β-Si3N4(0001) with 6.0 OH and 6.0 NH per nm², etch step (*N)2(*NH)Si(OH) + HF(g) → (*N)2(*NH)SiF + H2O(g) (HF replacing OH, with a neighbouring group of the surface as the proton's relay), 1.50 nm² cell by RPBE//r²SCAN+rVV10 (remark: r2SCAN+rVV10 missed its lab check on barriers; a higher saddle may lie on the way; the saddle covers only a later part of the step; the surface is metastable, as it has a lower form) => activation barrier (from the adsorbed state) 1.95 eV, transition-state energy (relative to the separated reactants) 1.68 eV